DFT-r2SCAN run on Ca₂RhGa₂ [C2/m] finished: single-crystal elastic constant C46 = 0.6 GPa
DFT-r2SCAN run on SrY3Ru [P63/mmc] finished: single-crystal elastic constant C11 = 61.4 GPa, single-crystal elastic constant C12 = 18.3 GPa, single-crystal elastic constant C13 = 14.1 GPa, single-crystal elastic constant C33 = 75.9 GPa, single-crystal elastic constant C44 = 18.5 GPa
DFT-r2SCAN run on ZnTi5N6 [C2/m] finished: single-crystal elastic constant C11 = 520 GPa, single-crystal elastic constant C12 = 154 GPa, single-crystal elastic constant C13 = 157 GPa, single-crystal elastic constant C22 = 526 GPa, single-crystal elastic constant C23 = 167 GPa, single-crystal elastic constant C33 = 512 GPa
r2SCAN+rVV10 run on MgCd₄Se₅ [R3m] finished: single-crystal elastic constant C11 = 78.1 GPa, single-crystal elastic constant C12 = 43.1 GPa, single-crystal elastic constant C13 = 38.3 GPa, single-crystal elastic constant C33 = 82.8 GPa, single-crystal elastic constant C44 = 12.9 GPa, single-crystal elastic constant C14 = -6.7 GPa
DFT-r2SCAN run on NbNi2B2 [I4/mmm] finished: single-crystal elastic constant C11 = 461 GPa, single-crystal elastic constant C12 = 211 GPa, single-crystal elastic constant C13 = 172 GPa, single-crystal elastic constant C33 = 524 GPa, single-crystal elastic constant C44 = 189 GPa, single-crystal elastic constant C66 = 229 GPa
DFT-r2SCAN run on Sr2Cu3InGa4 [P-4m2] finished: single-crystal elastic constant C11 = 119 GPa, single-crystal elastic constant C12 = 24.0 GPa, single-crystal elastic constant C13 = 53.9 GPa, single-crystal elastic constant C33 = 101 GPa, single-crystal elastic constant C44 = 42.1 GPa, single-crystal elastic constant C66 = 27.6 GPa
DFT-r2SCAN run on MgPdPt₂B [P4/mmm] (remark: elastically unstable) finished: single-crystal elastic constant C11 = 338 GPa, single-crystal elastic constant C12 = 103 GPa, single-crystal elastic constant C13 = 115 GPa, single-crystal elastic constant C33 = 253 GPa, single-crystal elastic constant C44 = 6.1 GPa, single-crystal elastic constant C66 = -12.3 GPa
DFT-r2SCAN run on Pt₅S₄ [P2₁/c] finished: single-crystal elastic constant C46 = 0.6 GPa